According to DFT-r2SCAN, SrZnGa (space group P-6m2, No. 187) has a volumetric mass density of 4.97 g/cm³, an energy relative to the most stable decomposition products of 13 meV atom⁻¹ and a density of states at the Fermi energy of 0.56 per eV per atom. At the DFT-r2SCAN level, Li3FeMoO5 (space group P1, No. 1) shows a volumetric mass density of 4.77 g/cm³, an energy relative to the most stable decomposition products of 27 meV atom⁻¹ and an atomization energy per atom of 4.99 eV per atom. At the r²SCAN+rVV10 level, Sr2GaN2I (space group R-3m) shows a volumetric mass density of 4.38 g/cm³, an energy relative to the most stable decomposition products of 93 meV atom⁻¹ and an atomization energy per atom of 4.04 eV per atom. In experiments on IrGe1.5Se1.5 (alloy, skutterudite-type, ordered anions, R-3), the density is 8.89 g/cm³ (298 K, X-ray density). At the r²SCAN+rVV10 level, ternary skutterudite Ge3Ir2Se3 (space group R-3, No. 148) shows a volumetric mass density of 8.82 g/cm³, an energy relative to the most stable decomposition products of -76 meV atom⁻¹ and an atomization energy per atom of 4.95 eV per atom.